{"compound": "Zr3AlN", "space_group": "Cmcm", "system": "+1.6% biaxial strain in the (010) plane", "method": "SevenNet-0 (machine-learned potential)", "energy difference ΔE with respect to the unstrained lattice [meV/atom]": 4.361, "half-trace of the in-plane stress tensor (compression negative) [GPa]": 2.446}
{"compound": "PbO2", "space_group": "Pnma", "system": "+3% uniaxial strain along [010]", "method": "r²SCAN", "energy difference ΔE with respect to the unstrained lattice [meV/atom]": 3.996, "uniaxial normal stress (compression negative) [GPa]": 3.255}